First-principles data

DFT-r2SCAN run on TiTa₃C₄ in Pm3̄m finished: density = 12.17 g/cm³, energy above competing phases = 1 meV/atom, cohesive energy = 8.19 eV/atom, states at Fermi level = 0.29 per eV per atom
DFT-r2SCAN run on BaMg₂O₃ in Immm, spin polarisation off finished: density = 4.90 g/cm³, cohesive energy = 5.19 eV/atom
the study of a defect (r2SCAN, against HSE06's band edges) run on Mg₂AsN₃ in Cmc2₁, sulfur in an interstitial position finished: defect's formation energy in mid-gap, under the growth that favours it = 5.47 eV, interstitial's formation energy in mid-gap, from its element = 3.45 eV
RPBE run on RhBi3 in Pnma, (001) surface finished: adsorption energy of whole O2 in RPBE = -0.58 eV
r2SCAN, quasi-harmonic to first order run on TiVN in P4/nmm finished: mean linear thermal expansion at 300 K by r2SCAN = 5.9 10⁻⁶/K, mean linear thermal expansion from 300 to 1000 K by r2SCAN = 7.2 10⁻⁶/K, mean Grüneisen parameter at 300 K by r2SCAN = 1.42, thermal pressure coefficient at 300 K by r2SCAN = 4.19 MPa/K, thermal expansion along a at 300 K by r2SCAN = 4.7 10⁻⁶/K, thermal expansion along b at 300 K by r2SCAN = 4.7 10⁻⁶/K
r2SCAN+rVV10 run on Li₄MgSb₂ in R3m finished: flatness of the equilibrium shape = 1
r2SCAN+rVV10 run on PbTi₂O₆ in C2/m, neutral titanium vacancy defect, under titanium-rich conditions finished: defect formation energy = 13.65 eV
DFT-HSE06 run on In₃SnO₆ in R3̄ finished: calculated band gap = 0.00 eV